formula; space group; functional; remark; heat of formation [eV atom⁻¹]
Pb3Sn2SeTe4; I4mm; GGA-PBEsol; -; -0.36
TiFeCo₃Au; R3m; GGA-PBEsol; doubtful; -0.19